First-principles data

Compound; Symmetry; Theory; Remark; E_mix (ref. InGaAl2O6 and InGaSc2O6, both Cm) [meV per atom]
InGaScAlO6; Cm; DFT-LDA; doubtful: it includes the strain energy of another functional's geometry; 12.94